rhombohedral Sr-Ir-Ni compound Sr2IrNi (space group R3m) by LDA → density of states within about 0.2 eV of the Fermi level 1.173 states/eV per atom, mean Fermi velocity 2.176 10⁵ m/s
monoclinic ScSbSe3 (space group P21/m), +1.6% biaxial strain in the (001) plane by DD-r2SCANH → calculated band gap 1.3 eV
tetragonal Sc-Ta-Bi compound ScTaBi (space group I4/mmm) by PET-OMAD-S (machine-learned potential) → elastic constant C44 31.28 GPa, Poisson's ratio (Hill average) 0.315, longitudinal speed of sound in a polycrystal 3.737 km/s, transverse speed of sound in a polycrystal 1.944 km/s, elastic Debye temperature 232.7 K
trigonal lanthanum iridium cobalt oxide (LaIrCoO6) (space group P312) by PBEsol → lattice constant a 5.045 Å, lattice constant c 5.118 Å, density 7.154 g/cm³, mean distance to the nearest neighbour 1.936 Å, shortest distance from Ir to its first shell of neighbours 1.944 Å, longest distance from Ir to its first shell of neighbours 1.944 Å
Sc5In4Ga (space group P4/mmm) by r2SCAN → volume 22 Å³ per atom
rhombohedral SrGeF6 (strontium hexafluorogermanate) (space group R-3m) by PBEsol → elastic Debye temperature 319.2 K
monoclinic lithium cadmium telluride (Li2CdTe2) (space group P21/m), at 1 GPa by PBEsol → volume 25 Å³ per atom
cubic Sc-Tl compound Sc3Tl (space group Pm-3m) by MACE-MPA-0 (machine-learned potential) (remark: without LO-TO splitting) → highest zone-center phonon frequency 204 cm⁻¹